PbB2Se4 in I422, no. 97, (100) face, 11.1 Å thick film
functional: r²SCAN+rVV10
CBM depth below vacuum: 3.9 eV

HgIn4P4S in R3m, no. 160, (11-20) face, 8.3 Å thick film
functional: r²SCAN
CBM depth below vacuum: 4.0 eV

AlOCl in Pca21, no. 29, 2D slab, thickness of 2 layers
functional: HSE12s
CBM depth below vacuum: 3.4 eV

Li2MgTiO4 in I-4m2, no. 119, (100) face, 4.0 Å thick film
functional: WC
CBM depth below vacuum: 2.0 eV